First-principles data

When a (110)-oriented RhNi4 surface [#87] (4.0 Å film) is calculated with PBEsol+DMFT, the largest local d moment surviving at long times in the paramagnet is 0.684 μ_B, the largest instantaneous d-shell magnetic moment is 1.212 μ_B and the mass enhancement m*/m is 2.709.
We ran PBEsol+DMFT on CoNi2Cu [#123] and found that its largest local d moment surviving at long times in the paramagnet is 1.120 μ_B and its largest instantaneous d-shell magnetic moment is 1.693 μ_B.
We ran PBEsol+DMFT on CrRh4CuGa2 [#123] and found that its largest local d moment surviving at long times in the paramagnet is 2.930 μ_B and its largest instantaneous d-shell magnetic moment is 3.267 μ_B.
We ran PBEsol+DMFT on the neutral oxygen self-interstitial in Ba3FeSn2O9 [#164] (30-atom cell) and found that its largest local d moment surviving at long times in the paramagnet is 3.858 μ_B and its largest instantaneous d-shell magnetic moment is 3.978 μ_B.
We ran PBEsol+DMFT on a (100)-oriented ErTiGe surface [#129] (4.0 Å film) and found that its largest local d moment surviving at long times in the paramagnet is 0.653 μ_B, its largest instantaneous d-shell magnetic moment is 1.741 μ_B and its mass enhancement m*/m is 1.455.
When a zirconium atom occupying an iron lattice site in rhombohedral BiFeO3 (1 in 8) is calculated with PBEsol+DMFT, the largest local d moment surviving at long times in the paramagnet is 4.725 μ_B and the largest instantaneous d-shell magnetic moment is 4.750 μ_B.
When CrAlSe3 [#36] is calculated with PBEsol+DMFT, the largest local d moment surviving at long times in the paramagnet is 3.261 μ_B and the largest instantaneous d-shell magnetic moment is 3.456 μ_B.
When a chromium atom occupying a niobium lattice site in ordered Ta0.5Nb0.5C [#187] (1 in 8) is calculated with PBEsol+DMFT, the largest local d moment surviving at long times in the paramagnet is 1.259 μ_B and the largest instantaneous d-shell magnetic moment is 2.326 μ_B.
When an iron atom occupying a cobalt lattice site (site 2 of 4) in Ru5Co7 [#187] (14.3% Fe) is calculated with PBEsol+DMFT, the largest local d moment surviving at long times in the paramagnet is 1.735 μ_B and the largest instantaneous d-shell magnetic moment is 2.388 μ_B.
When a silver atom occupying an iridium lattice site (6-fold site) in Mn4Ir7Ge6 [#229] (1 in 14) is calculated with PBEsol+DMFT (remark: not the ground state), the largest local d moment surviving at long times in the paramagnet is 3.874 μ_B and the largest instantaneous d-shell magnetic moment is 3.980 μ_B.
We ran PBEsol+DMFT on WMoGeSi3 [#123] and found that its largest local d moment surviving at long times in the paramagnet is 0.033 μ_B and its largest instantaneous d-shell magnetic moment is 1.680 μ_B.
When Cr3N [P6322] is calculated with PBEsol+DMFT, the largest local d moment surviving at long times in the paramagnet is 0.380 μ_B, the largest instantaneous d-shell magnetic moment is 2.063 μ_B and the mass enhancement m*/m is 1.489.
When a (10-10)-oriented LiCrSe2 surface [#164] (9.5 Å film) is calculated with PBEsol+DMFT, the largest local d moment surviving at long times in the paramagnet is 3.249 μ_B and the largest instantaneous d-shell magnetic moment is 3.456 μ_B.
We ran PBEsol+DMFT on the (001) surface of LaFeSi2 [Cmcm] (8.0 Å film) and found that its largest local d moment surviving at long times in the paramagnet is 1.569 μ_B, its largest instantaneous d-shell magnetic moment is 2.136 μ_B and its mass enhancement m*/m is 3.057.
When Nb2Si3C5 [P3m1] is calculated with PBEsol+DMFT, the largest local d moment surviving at long times in the paramagnet is 0.133 μ_B and the largest instantaneous d-shell magnetic moment is 1.629 μ_B.
When neutral germanium on the cobalt site in TiMnCoGe [#216] (32-atom cell) is calculated with PBEsol+DMFT, the largest local d moment surviving at long times in the paramagnet is 0.322 μ_B and the largest instantaneous d-shell magnetic moment is 1.851 μ_B.